DFT results

Mn2SnTiO6 (R3, No. 146) was studied in HSE, where its calculated smallest direct gap equals 2.915 eV and its largest spin moment on one atom equals 4.572 μB.
Within r²SCAN, nickeline (nickel monoarsenide) is found to have a density of states within about 0.2 eV of the Fermi level of 0.494 states/eV per atom and a mean Fermi velocity of 5.949 10⁵ m/s.
When ZnI2 (I41/acd) is measured, the band gap is 4.75 eV. Within HSE, zinc(II) iodide (P42/nmc, No. 137) is found to have a calculated band gap of 3.47 eV.
Within GGA-PBEsol, elemental silicon (C2/m, No. 12) ((001) biaxial strain, ε_∥ = +1.6%, ε_⊥ = 0) is found to have a lowest optical phonon at the zone centre (negative if imaginary) of 84.98 cm⁻¹.